Computed values

At the HSE06 level, a two-dimensional (2D) nanosheet of Ti2ZrHfSe8 (+1% uniaxial strain in its plane, at right angles to a shortest lattice vector) shows an in-plane transverse strain of -0.186 %.

At the PBEsol level, a two-dimensional (2D) nanosheet of ordered GeSe0.5Te0.5 (-1.5% uniaxial strain along a shortest lattice vector) shows an in-plane transverse strain of 0.991 %.